At the GGA-PBEsol level, TaNbN (space group P4/nmm, tetragonal) shows a density of states within about 0.2 eV of the Fermi level of 0.564 states/eV per atom, a shear modulus (Hill average) of 122.7 GPa, a Young's modulus (Hill average) of 320.6 GPa, an elastic constant C11 of 465.6 GPa, an elastic constant C12 of 183.8 GPa and an elastic constant C13 of 188.2 GPa.
At the r2SCAN-L level, PtTi4Al5 (space group P4/m, tetragonal) ([001] axis strained by +2.4%, remaining dimensions unchanged) shows a density of states within about 0.2 eV of the Fermi level of 0.598 states/eV per atom, an energy relative to the unstrained cell of 3.938 meV/atom and a uniaxial stress, positive in tension of 3.714 GPa.
According to GGA-PBEsol, hexagonal close-packed Ni (-2% biaxial strain parallel to (10-10)) has a density of states within about 0.2 eV of the Fermi level of 2.000 states/eV per atom, a mean Fermi velocity of 1.922 10⁵ m/s, a spin polarisation near the Fermi level of -83.09 %, a largest spin moment on one atom of 0.594 μB, an energy relative to the unstrained cell of 10.70 meV/atom and a mean in-plane stress, positive in tension of -8.058 GPa. Measurements on unstrained Ni (fcc, Fm-3m) find an ordered moment of 0.6 μB (for Ni, 0 K, neutron diffraction).
According to GGA-PBEsol, Mg2Y6N (space group Fm-3m, cubic) (-1.6% biaxial strain parallel to (001)) has a density of states within about 0.2 eV of the Fermi level of 1.197 states/eV per atom, an energy relative to the unstrained cell of 4.212 meV/atom and a mean in-plane stress, positive in tension of -1.601 GPa.
At the WC level, MnFe2Pt2Ni5 (space group P4mm) shows a density of states within about 0.2 eV of the Fermi level of 1.303 states/eV per atom, a spin polarisation near the Fermi level of -32.41 % and a largest spin moment on one atom of 3.054 μB.
At the r²SCAN level, TaMo3Ni2Co2 (space group Fmm2, orthorhombic) (lattice parameters set to TaMo3Rh2Co2 values) shows a density of states within about 0.2 eV of the Fermi level of 0.809 states/eV per atom.
At the r²SCAN level, Lu5Se4P (space group I4/mmm, tetragonal) shows a density of states within about 0.2 eV of the Fermi level of 0.345 states/eV per atom.
At the GAM level, W2Nb2C3 (space group C2/m, monoclinic) shows a density of states within about 0.2 eV of the Fermi level of 0.421 states/eV per atom.
At the M11-L level, ZnGeAs2 (space group R3m) shows a density of states within about 0.2 eV of the Fermi level of 0.127 states/eV per atom.
According to GGA-PBEsol, NpBr4 (space group I41/amd) (+2.25% biaxial strain in the (100) plane, other dimensions held) (remark: doubtful) has a density of states within about 0.2 eV of the Fermi level of 1.507 states/eV per atom and a spin polarisation near the Fermi level of 100 %.
At the GGA-PBEsol level, Pd2Ge (space group P4/nmm) (-2.4% biaxial strain in the (001) plane) shows a density of states within about 0.2 eV of the Fermi level of 0.175 states/eV per atom, an energy relative to the unstrained cell of 15.40 meV/atom and a mean in-plane stress, positive in tension of -7.108 GPa.
According to OFR2, Hf2Au2Al3Ga (space group Fmmm, orthorhombic) has a density of states within about 0.2 eV of the Fermi level of 0.381 states/eV per atom.
According to r²SCAN, Ca4AgSnN2 (space group Amm2) (+2.4% uniaxial strain along [001], other dimensions held) has a density of states within about 0.2 eV of the Fermi level of 0.254 states/eV per atom, an energy relative to the unstrained cell of 2.712 meV/atom and a uniaxial stress, positive in tension of 1.744 GPa.
According to optB88-vdW, Ag5Pd3Al (space group Imm2, orthorhombic) (-2.4% biaxial strain parallel to (010)) has a density of states within about 0.2 eV of the Fermi level of 0.270 states/eV per atom.
At the r²SCAN level, Mn6ZnSiN2 (space group P4/mmm, tetragonal) shows a density of states within about 0.2 eV of the Fermi level of 0.444 states/eV per atom, a spin polarisation near the Fermi level of -59.21 % and a largest spin moment on one atom of 3.457 μB.
According to GGA-PBEsol, TaV2C2 (space group R-3m) (+1.6% biaxial strain in the (11-20) plane) has a density of states within about 0.2 eV of the Fermi level of 0.561 states/eV per atom, an energy relative to the unstrained cell of 8.588 meV/atom and a mean in-plane stress, positive in tension of 8.237 GPa.